First-principles data

| Crystal | Symmetry | Case | Theory | Formation energy from the elements [eV per atom] | measured |
|---|---|---|---|---|---|
| inverse perovskite Sr3GeO | No. 62 | - | r²SCAN+rVV10 | -1.6 | - |
| (CO2)(TeF6) | No. 148 | - | r²SCAN+rVV10 | -2.0 | - |
| kyawthuite (bismuth antimonate) | - | - | r²SCAN+rVV10 | -1.6 | - |
| LiMg2InTe4 | No. 31 | no spin | r²SCAN+rVV10 | -0.9 | - |
| half-Heusler HfCoSb | F-43m | - | r²SCAN+rVV10 | -0.7 | - |
| LiUO3Cl | No. 74 | - | r²SCAN+rVV10 | -2.8 | - |
| Ac3Sb2N | No. 62 | - | r²SCAN+rVV10 | -1.5 | - |
| HfTa2AlB4 | No. 194 | - | r2SCAN | -0.8 | - |
| barium orthogermanate | No. 33 | - | HSE06 | -2.6 | - |
| Bi2Si3S9 | No. 176 | - | HSE06+D3 | -0.5 | - |
| strontium peroxide | No. 15 | - | HSE06 | -1.9 | SrO2 (I4/mmm): formation enthalpy = -633.4 kJ/mol (298 K) |
| CuAlTeS | I212121 | - | HSE06 | -0.7 | - |
| Mo3Sb2O12 | No. 60 | - | r2SCAN | -1.8 | - |
| Al3PSe3 | No. 36 | - | r2SCAN | -0.9 | - |
| Ta2FeNiGe2 | No. 31 | - | r2SCAN | -0.3 | - |
| MnFeCo2 | No. 225 | - | r2SCAN | -0.2 | - |
| AgZnF3 | No. 221 | - | r2SCAN | -2.0 | - |
| T′-neodymium cuprate | No. 139 | - | r2SCAN | -2.8 | - |
| Cd2GeTeSe3 | No. 1 | - | r²SCAN+rVV10 | -0.5 | - |
| Hg2Nb9N8 | R3m | - | r2SCAN | -1.1 | - |
| Li11Ti24N36 | No. 35 | - | r2SCAN | -1.6 | - |
| Cs4NiPtAs4 | No. 38 | - | r2SCAN | -0.6 | - |
| Pb3Bi24ThTe12Se12S4 | No. 8 | - | r2SCAN | -0.4 | - |
| BeCd7SnSi7As12P4 | No. 1 | - | B3LYP | -0.2 | - |
| Ba2Sc12Pd10CuSb12S2 | No. 25 | - | r2SCAN | -1.2 | - |
| KSr2PbCuO4 | No. 2 | - | r2SCAN | -1.9 | - |
| Ba4CuScHf2O9Te | No. 129 | - | r2SCAN | -3.2 | - |
| Ti2TaO2N | P-6m2 | - | r2SCAN | -2.3 | - |
| Lu2Th(CN2)5 | Pmmm | - | r2SCAN | -0.8 | - |
| HfTa2B6 | No. 191 | - | PBEsol | -0.8 | - |
| Rb2VSe3 | No. 69 | - | r²SCAN+rVV10 | -1.2 | - |
| Y8SiTe7Br2 | No. 2 | - | r²SCAN+rVV10 | -1.6 | - |